{"formula": "freestanding (-111)-oriented monoclinic Hf₀.₅Zr₀.₅O₂ (P21/c) thin film with a thickness of 6 cation layers", "case": "Hf and Zr in alternate planes, bare, doped with 1 N for O and 1 F for O per 44 Å² cell, dopants in the outermost cation layer", "xc": "r2SCAN+rVV10", "remark": "not checked against measurements; the k-mesh can miss a band edge", "ionisation energy (face near the dopants) [eV]": 6.45, "ionisation energy (far face) [eV]": 6.84, "electron affinity (face near the dopants) [eV]": 2.51, "electron affinity (far face) [eV]": 2.90, "calculated band gap (counting any surface states) [eV]": 3.9}